DFT results

Calculations on Ba2Tl3Sn (P3m1, trigonal) with r²SCAN yield a ratio of the second-greatest to the greatest of the three principal plasma energies of 0.96, a share of sunlight that a flat surface absorbs of 49 %, a transmittance of daylight through a film 200 nm thick of 0.00 %, a plasmonic quality −ε1/ε2 at 555 nm of 0.00, a reflectance at 555 nm of 48 % and a contrast of the reflectance between polarisations at 555 nm of 10 points.
With r²SCAN, we obtain for Nb6GeC3 (P21/m) a ratio of the second-greatest to the greatest of the three principal plasma energies of 0.88, a share of sunlight that a flat surface absorbs of 42 %, a transmittance of daylight through a film 10 nm thick of 20 %, a plasmonic quality −ε1/ε2 at 633 nm of 0.00, a reflectance at 633 nm of 55 % and a contrast of the reflectance between polarisations at 633 nm of 3 points.
With r²SCAN, we obtain for Ba2Nb5O9 (P4/mmm) a ratio of the second-greatest to the greatest of the three principal plasma energies of 1, a share of sunlight that a flat surface absorbs of 62 %, a transmittance of daylight through a film 10 nm thick of 51 %, a plasmonic quality −ε1/ε2 at 633 nm of 0.00, a reflectance at 633 nm of 34 % and a contrast of the reflectance between polarisations at 633 nm of 12 points.
With r2SCAN+rVV10, we obtain for BaSn2Bi (P4/mmm, tetragonal) a ratio of the second-greatest to the greatest of the three principal plasma energies of 0.82, a share of sunlight that a flat surface absorbs of 23 %, a transmittance of daylight through a film 10 nm thick of 24 %, a plasmonic quality −ε1/ε2 at 633 nm of 1.22, a reflectance at 633 nm of 78 % and a contrast of the reflectance between polarisations at 633 nm of 1 points.
Calculations on NpRh4Zn3 (P4/mmm, tetragonal) with r²SCAN yield a ratio of the second-greatest to the greatest of the three principal plasma energies of 1, a share of sunlight that a flat surface absorbs of 44 %, a transmittance of daylight through a film 200 nm thick of 0.00 %, a plasmonic quality −ε1/ε2 at 555 nm of 0.00, a reflectance at 555 nm of 49 % and a contrast of the reflectance between polarisations at 555 nm of 2 points.
With r²SCAN, we obtain for BaCuBi (P6_3/mmc, hexagonal) (remark: only rough, in a semimetal) a ratio of the second-greatest to the greatest of the three principal plasma energies of 1.
Calculations on ThPd5Ag2 (I4/mmm, tetragonal) with r²SCAN yield a ratio of the second-greatest to the greatest of the three principal plasma energies of 0.71, a share of sunlight that a flat surface absorbs of 43 %, a transmittance of daylight through a film 10 nm thick of 20 %, a plasmonic quality −ε1/ε2 at 633 nm of 0.00, a reflectance at 633 nm of 54 % and a contrast of the reflectance between polarisations at 633 nm of 4 points.
With r²SCAN, we obtain for Ta5V (Cmmm, orthorhombic) a ratio of the second-greatest to the greatest of the three principal plasma energies of 0.83, a share of sunlight that a flat surface absorbs of 34 %, a transmittance of daylight through a film 200 nm thick of 0.00 %, a plasmonic quality −ε1/ε2 at 555 nm of 0.00, a reflectance at 555 nm of 46 % and a contrast of the reflectance between polarisations at 555 nm of 2 points.
With r2SCAN+rVV10, we obtain for Sc3CuSi2 (Pnma) a ratio of the second-greatest to the greatest of the three principal plasma energies of 0.96, a share of sunlight that a flat surface absorbs of 47 %, a transmittance of daylight through a film 10 nm thick of 29 %, a plasmonic quality −ε1/ε2 at 633 nm of 0.02, a reflectance at 633 nm of 53 % and a contrast of the reflectance between polarisations at 633 nm of 9 points.
With r²SCAN, we obtain for HoFe2Si2 (I4/mmm, tetragonal) a ratio of the second-greatest to the greatest of the three principal plasma energies of 0.73, a share of sunlight that a flat surface absorbs of 47 %, a transmittance of daylight through a film 10 nm thick of 32 %, a plasmonic quality −ε1/ε2 at 633 nm of 0.00, a reflectance at 633 nm of 47 % and a contrast of the reflectance between polarisations at 633 nm of 6 points.
Calculations on Fe3Co (P4/mmm, tetragonal) with r²SCAN yield a ratio of the second-greatest to the greatest of the three principal plasma energies of 0.95, a share of sunlight that a flat surface absorbs of 38 %, a transmittance of daylight through a film 10 nm thick of 24 %, a plasmonic quality −ε1/ε2 at 250 nm of 0.99, a reflectance at 250 nm of 62 % and a contrast of the reflectance between polarisations at 250 nm of 1 points.
Calculations on Mg2Ir6B (Fm-3m, cubic) with r²SCAN yield a ratio of the second-greatest to the greatest of the three principal plasma energies of 1, a share of sunlight that a flat surface absorbs of 33 %, a transmittance of daylight through a film 10 nm thick of 21 %, a plasmonic quality −ε1/ε2 at 633 nm of 0.33, a reflectance at 633 nm of 64 % and a contrast of the reflectance between polarisations at 633 nm of 0 points.
With r2SCAN+rVV10, we obtain for Ni8Ge (I4/mmm) a ratio of the second-greatest to the greatest of the three principal plasma energies of 0.96, a share of sunlight that a flat surface absorbs of 30 %, a transmittance of daylight through a film 10 nm thick of 22 %, a plasmonic quality −ε1/ε2 at 633 nm of 0.57, a reflectance at 633 nm of 67 % and a contrast of the reflectance between polarisations at 633 nm of 2 points.
Calculations on ZrNi2Be3 (P6/mmm, hexagonal) with r2SCAN+rVV10 yield a ratio of the second-greatest to the greatest of the three principal plasma energies of 0.57, a share of sunlight that a flat surface absorbs of 36 %, a transmittance of daylight through a film 10 nm thick of 30 %, a plasmonic quality −ε1/ε2 at 633 nm of 0.48, a reflectance at 633 nm of 60 % and a contrast of the reflectance between polarisations at 633 nm of 14 points.
With r2SCAN+rVV10, we obtain for Ni3Te2 (P2_1/m, monoclinic) a ratio of the second-greatest to the greatest of the three principal plasma energies of 0.93, a share of sunlight that a flat surface absorbs of 43 %, a transmittance of daylight through a film 200 nm thick of 0.00 %, a plasmonic quality −ε1/ε2 at 555 nm of 0.16, a reflectance at 555 nm of 44 % and a contrast of the reflectance between polarisations at 555 nm of 8 points.
Calculations on Sb3SiSe6 (R3, rhombohedral) with r²SCAN yield a ratio of the second-greatest to the greatest of the three principal plasma energies of 1, a share of sunlight that a flat surface absorbs of 58 %, a plasmonic quality −ε1/ε2 at 1064 nm of 0.00, a reflectance at 1064 nm of 37 % and a contrast of the reflectance between polarisations at 1064 nm of 0 points.
With r²SCAN, we obtain for Hf3AlC4 (Pm-3m) a ratio of the second-greatest to the greatest of the three principal plasma energies of 1, a share of sunlight that a flat surface absorbs of 46 %, a transmittance of daylight through a film 10 nm thick of 41 %, a plasmonic quality −ε1/ε2 at 532 nm of 0.00, a reflectance at 532 nm of 39 % and a contrast of the reflectance between polarisations at 532 nm of 0 points.
Calculations on VGe2 (P6222) with r²SCAN yield a ratio of the second-greatest to the greatest of the three principal plasma energies of 0.88, a share of sunlight that a flat surface absorbs of 46 %, a transmittance of daylight through a film 10 nm thick of 19 %, a plasmonic quality −ε1/ε2 at 250 nm of 0.133, a reflectance at 250 nm of 60 % and a contrast of the reflectance between polarisations at 250 nm of 7 points.
With r²SCAN, we obtain for Sc3RhSi3 (Pnma, orthorhombic) a ratio of the second-greatest to the greatest of the three principal plasma energies of 0.93, a share of sunlight that a flat surface absorbs of 50 %, a transmittance of daylight through a film 200 nm thick of 0.00 %, a plasmonic quality −ε1/ε2 at 555 nm of 0.00, a reflectance at 555 nm of 47 % and a contrast of the reflectance between polarisations at 555 nm of 7 points.
Calculations on ErNi3Al9 (R32) with r²SCAN yield a ratio of the second-greatest to the greatest of the three principal plasma energies of 1, a share of sunlight that a flat surface absorbs of 48 %, a transmittance of daylight through a film 10 nm thick of 18 %, a plasmonic quality −ε1/ε2 at 633 nm of 0.00, a reflectance at 633 nm of 49 % and a contrast of the reflectance between polarisations at 633 nm of 5 points.
Calculations on MAX-phase Nb2GaC with r²SCAN yield a ratio of the second-greatest to the greatest of the three principal plasma energies of 1, a share of sunlight that a flat surface absorbs of 47 %, a transmittance of daylight through a film 200 nm thick of 0.00 %, a plasmonic quality −ε1/ε2 at 555 nm of 0.00, a reflectance at 555 nm of 48 % and a contrast of the reflectance between polarisations at 555 nm of 4 points.
Calculations on TaNb2Au (P42/mmc) with r²SCAN yield a ratio of the second-greatest to the greatest of the three principal plasma energies of 0.99, a share of sunlight that a flat surface absorbs of 33 %, a transmittance of daylight through a film 10 nm thick of 14 %, a plasmonic quality −ε1/ε2 at 633 nm of 0.21, a reflectance at 633 nm of 64 % and a contrast of the reflectance between polarisations at 633 nm of 3 points.
With r²SCAN, we obtain for Ba6PtCu (Amm2) a ratio of the second-greatest to the greatest of the three principal plasma energies of 0.95, a share of sunlight that a flat surface absorbs of 44 %, a transmittance of daylight through a film 200 nm thick of 0.00 %, a plasmonic quality −ε1/ε2 at 555 nm of 0.65, a reflectance at 555 nm of 54 % and a contrast of the reflectance between polarisations at 555 nm of 8 points.
With r²SCAN, we obtain for BaPd2In3 (P6/mmm, hexagonal) a ratio of the second-greatest to the greatest of the three principal plasma energies of 0.82, a share of sunlight that a flat surface absorbs of 33 %, a transmittance of daylight through a film 10 nm thick of 45 %, a plasmonic quality −ε1/ε2 at 633 nm of 1.00, a reflectance at 633 nm of 66 % and a contrast of the reflectance between polarisations at 633 nm of 14 points.
Calculations on LaIr3 (R-3m, rhombohedral) with r²SCAN yield a ratio of the second-greatest to the greatest of the three principal plasma energies of 0.96, a share of sunlight that a flat surface absorbs of 36 %, a transmittance of daylight through a film 10 nm thick of 15 %, a plasmonic quality −ε1/ε2 at 633 nm of 0.21, a reflectance at 633 nm of 66 % and a contrast of the reflectance between polarisations at 633 nm of 5 points.
With r²SCAN, we obtain for Pr2Ga (Pnma, orthorhombic) a ratio of the second-greatest to the greatest of the three principal plasma energies of 0.82, a share of sunlight that a flat surface absorbs of 41 %, a plasmonic quality −ε1/ε2 at 1064 nm of 0.00, a reflectance at 1064 nm of 63 % and a contrast of the reflectance between polarisations at 1064 nm of 8 points.
Calculations on Zr3CdO (Cmcm, orthorhombic) with r²SCAN yield a ratio of the second-greatest to the greatest of the three principal plasma energies of 0.55, a share of sunlight that a flat surface absorbs of 45 %, a transmittance of daylight through a film 200 nm thick of 0.00 %, a plasmonic quality −ε1/ε2 at 555 nm of 0.02, a reflectance at 555 nm of 55 % and a contrast of the reflectance between polarisations at 555 nm of 7 points.
With r²SCAN, we obtain for DyScSb (P4/nmm, tetragonal) a ratio of the second-greatest to the greatest of the three principal plasma energies of 1, a share of sunlight that a flat surface absorbs of 56 %, a transmittance of daylight through a film 10 nm thick of 40 %, a plasmonic quality −ε1/ε2 at 633 nm of 0.00, a reflectance at 633 nm of 40 % and a contrast of the reflectance between polarisations at 633 nm of 2 points.
With r²SCAN, we obtain for PrPdGeSi (Cmcm, orthorhombic) a ratio of the second-greatest to the greatest of the three principal plasma energies of 0.96, a share of sunlight that a flat surface absorbs of 42 %, a transmittance of daylight through a film 10 nm thick of 28 %, a plasmonic quality −ε1/ε2 at 633 nm of 0.03, a reflectance at 633 nm of 52 % and a contrast of the reflectance between polarisations at 633 nm of 15 points.
Calculations on Ti2FeSi2 (C2/m) with r2SCAN+rVV10 yield a ratio of the second-greatest to the greatest of the three principal plasma energies of 0.94, a share of sunlight that a flat surface absorbs of 46 %, a transmittance of daylight through a film 10 nm thick of 24 %, a plasmonic quality −ε1/ε2 at 633 nm of 0.00, a reflectance at 633 nm of 53 % and a contrast of the reflectance between polarisations at 633 nm of 5 points.
With r2SCAN+rVV10, we obtain for bcc Sb a ratio of the second-greatest to the greatest of the three principal plasma energies of 1, a share of sunlight that a flat surface absorbs of 13 %, a transmittance of daylight through a film 200 nm thick of 0.00 %, a plasmonic quality −ε1/ε2 at 555 nm of 1.56, a reflectance at 555 nm of 84 % and a contrast of the reflectance between polarisations at 555 nm of 0 points.
With r²SCAN, we obtain for Mn3Al5 (P4/mmm, tetragonal) a ratio of the second-greatest to the greatest of the three principal plasma energies of 1, a share of sunlight that a flat surface absorbs of 36 %, a transmittance of daylight through a film 200 nm thick of 0.00 %, a plasmonic quality −ε1/ε2 at 555 nm of 0.15, a reflectance at 555 nm of 60 % and a contrast of the reflectance between polarisations at 555 nm of 5 points.